DFT results

LDA predicts that PtIrTi₂Si₄ (Pm) (-3% (100) biaxial strain) has a density of states within about 0.2 eV of the Fermi level of 0.374 states/eV per atom, an energy relative to the unstrained cell of 26.23 meV/atom and a mean in-plane stress, positive in tension of -10.38 GPa.

GGA-PBEsol predicts that SnRuPb₂O₆ (P4/mmm) has a density of states within about 0.2 eV of the Fermi level of 0.357 states/eV per atom, a spin polarisation near the Fermi level of 10.76 % and a largest spin moment on one atom of 0.789 μB.

GGA-PBE gives Y2PTe2S (P-3m1) a density of states within about 0.2 eV of the Fermi level of 0.962 states/eV per atom.

r2SCAN+rVV10 predicts that B2 RuTi (Pm3̄m) has a density of states within about 0.2 eV of the Fermi level of 0.231 states/eV per atom, a mean Fermi velocity of 7.029 10⁵ m/s, a shear modulus (Hill average) of 123.0 GPa, a Young's modulus (Hill average) of 315.0 GPa, an elastic constant C11 of 472.5 GPa and an elastic constant C12 of 122.9 GPa.